BZr2 (R-3m, No. 166), substitutional sulfur on the boron site, 1 out of 8 by BEEF-vdW -> density of states within about 0.4 eV of the Fermi energy 0.753 states/eV per atom
CuMnBiSe3 (P21/m), (010) surface, 7.9 Å film by r²SCAN (remark: not the ground state) -> conduction band minimum below the vacuum level 4.27 eV
brownmillerite Al2Ca2O5, substitutional silver on the aluminum site (4-fold site), 1 out of 8 by r²SCAN -> substitutional energy 9.56 eV
La4ScY4 (I4/mmm, No. 139) by PET-MAD-S 1.6 (machine-learned potential) -> formation enthalpy 0.04 eV per atom
AuC2SiTa4 (P-6m2, No. 187) by r2SCAN+D3(BJ) -> formation enthalpy -0.56 eV per atom
ordered Ta0.8Nb0.2C (I4/m, No. 87) by SevenNet-l3i5 (machine-learned potential) -> B_0 321 GPa
BiO4Pd2 (P-1, No. 2), substitutional platinum on the palladium site (site 3 of 4), 1 out of 8 by PET-MAD-S 1.6 (machine-learned potential) -> substitutional energy -0.02 eV
CoPtZr4 (I422, No. 97) by GGA-PBEsol -> frequency of the lowest Γ-point optical mode (negative values denote imaginary frequencies) 90.12 cm⁻¹
InGaSSe (P3m1), sheet, 2 layers by PBEsol+D3(BJ) -> CBM effective mass 0.18 m_0
CoFe2Ni5 (Pbam, No. 55), neutral nickel monovacancy (site 2 of 3), 32-atom simulation cell, with respect to the elemental phases by r²SCAN -> formation energy 2.03 eV
Cd2Hg3SeTe4 (C2, No. 5) by DFT-LDA -> calculated E_gap 0.00 eV
Se6SnTaZr (Cm, No. 8), ultrathin sheet, 1L by r2SCAN+D3(BJ) -> formation enthalpy -0.86 eV per atom